- GeSi2O6 (space group C222), +2% biaxial strain in the (100) plane, other dimensions held: PBEsol electron effective mass m* 0.53 m_e
- TiSb (space group P63/mmc): r2SCAN+rVV10 near-Fermi-level density of states (DOS, window half-width ≈ 0.2 eV) 0.668 states/eV per atom
- Al5P2As3 (space group Imm2): PET-MAD-S 1.6+D3(BJ) (machine-learned potential) (remark: without LO-TO splitting) highest Γ-point phonon frequency 445 cm^-1
- yttrium scandium indium nitride (YScInN3) (space group P-3m1, no. 164), P-3m1 order with 0% unlike pairs: LAK (remark: doubtful: it includes the strain energy of another functional's geometry) enthalpy of formation -1.28 eV per atom
- Pt2ZnCoO4 (space group P2/m): MACE-MPA-0 (machine-learned potential) B0 142 GPa
- hafnium zirconium oxide (Hf2Zr3O10) (space group I4/mmm, no. 139), +1.5% biaxial strain in the (001) plane: PBE lattice constant a 3.660 Å, c 25.37 Å, theoretical density 7.726 g/cc, mean distance to the closest neighbouring atom 2.223 Å, shortest O–X distance (X in the first shell) 2.220 Å, maximum first-shell O–neighbour separation r_max 2.232 Å
- rhenium molybdenum oxide (ReMoO6) (space group P4/mmm, no. 123): PBEsol (remark: doubtful: it includes the strain energy of another functional's geometry) enthalpy of formation -1.83 eV per atom
- Br3K6N (space group Fm-3m, no. 225): PBEsol theoretical density 2.133 g/cc, mean distance to the closest neighbouring atom 2.954 Å, lattice constant a 11.50 Å, average distance from the Br site to its first coordination shell 3.888 Å